{"formula": "Y2SnC", "sg": "R-3m", "case": "(11-20) surface, 7.2 Å film", "xc": "PBEsol", "E_surf [J/m²]": 1.28}
{"formula": "(10-10)-oriented W5Mo3 surface", "sg": "R32", "case": "film 6.1 angstroms in thickness", "xc": "EAM (force field)", "E_surf [J/m²]": 2.50}
{"formula": "CuGa2AsSe2", "sg": "Cmc21", "case": "(010) surface, 6.8 Å film", "xc": "SOGGA", "remark": "doubtful: it includes the strain energy of another functional's geometry", "E_surf [J/m²]": 0.30}
{"formula": "(100)-oriented CsPb2F5 surface", "sg": "I4/mmm", "case": "film 4.7 angstroms in thickness", "xc": "HSE06", "remark": "doubtful: the cells may differ in a second way, such as a distortion that only some of them made, so their differences needn't come from the stated change", "E_surf [J/m²]": 0.08}
{"formula": "(110)-oriented CrTiZrN3 surface", "sg": "I4mm", "case": "film 8.7 angstroms in thickness", "xc": "HSE06", "remark": "doubtful: it includes the strain energy of another functional's geometry", "E_surf [J/m²]": 0.88}
{"formula": "(100)-oriented La4CoBi2 surface", "sg": "I4/mmm", "case": "film 5.0 angstroms in thickness", "xc": "SevenNet-l3i5 (machine-learned potential)", "E_surf [J/m²]": 0.38}
{"formula": "SrCuRhSb2", "sg": "P4/nmm", "case": "(100) surface, 6.8 Å film", "xc": "r2SCAN", "E_surf [J/m²]": 0.80}
{"formula": "palladium trifluoride (PdF3)", "sg": "P321", "case": "(10-10) slab, film 6.3 angstroms in thickness", "xc": "r2SCAN", "E_surf [J/m²]": 0.39}